Calculated properties

DFT (PBEsol) gives SbGaSO6 [P312] a θD from elastic constants of 473.7 K.

EAM (force field) predicts that the Ag-Cu compound Ag3Cu5 [Cmmm] has a θD from elastic constants of 228.2 K.